First-principles data

According to revTPSS, tetragonal La2FeRuAl6 (space group P4/mmm) (1 + 1 superlattice) has a DOS within ~0.4 eV of EF of 0.346 states/eV per atom. At the DFT-LDA level, Ru3AsP (space group P-3m1) (2 + 2 superlattice) shows a volume of 14.0 Å³ per atom. At the DFT (r2SCAN) level, monoclinic PdPtB (space group P2/m) (2 + 2 superlattice) shows a θD from elastic constants of 275.6 K. At the DFT (PBEsol) level, tetragonal ordered Sn0.5Si0.5O2 (space group I-4m2) shows a bulk modulus B0 of 187 GPa. According to DFT (PBEsol), tetragonal CuHg2BS4 (space group I-4) has an E_f of -0.28 eV per atom. According to DFT (r2SCAN), Fe2RuRhPt2 (space group P4mm) (1 + 1 superlattice) (remark: not the ground state; doubtful) has a volume of 13.9 Å³ per atom. According to PBEsol+D3, rhombohedral cesium bromodichloride (space group R-3m) has an E_f of -1.39 eV per atom. According to DFT (r2SCAN), hexagonal Sc2InS (space group P6_3/mmc) has a DOS within ~0.4 eV of EF of 0.504 states/eV per atom. According to PBEsol+D3(BJ), monoclinic ordered CuCNSe0.5S0.5 (space group Pm) (1 + 1 superlattice) (remark: doubtful: it includes the strain energy of another functional's geometry) has an E_f of 0.39 eV per atom. At the DFT-LDA level, a sheet of ordered InSe0.5S0.5 (two layers, turned 180°, S over Se) (remark: doubtful) shows an electron affinity (EA) of 4.57 eV. At the DFT (r2SCAN) level, orthorhombic Ca4Pt4AlCd (space group Pmmn) (2 + 2 superlattice) shows an E_f of -0.97 eV per atom. At the HSE06@PBE level, a sheet of Ag2BrI (two layers, turned 180°, I over a hollow) shows a calculated smallest direct gap of 2.273 eV.